Simulation summary

We ran HSE06 on r²SCAN geometries on an O atom (bonded to 2 In, 1 Ga and 1 Zn; 2.62 Å from the defect) at an O vacancy holding one H (charge -1; as H on metal; the missing O was bonded to 2 In and 1 Zn; nearest metals In at 1.9 Å, In at 2.0 Å, In at 2.6 Å, Ga at 3.2 Å and Ga at 3.3 Å) in amorphous InGaZnO4 quenched at 270 K/ps (remark: such values missed their lab check; a learned potential made the glass; metals trap two of the electrons, and in HSE06 such forms are almost never as stable as charge +1; includes a lasting rearrangement of the glass) and found that its C_Q(¹⁷O) is 2.96 MHz.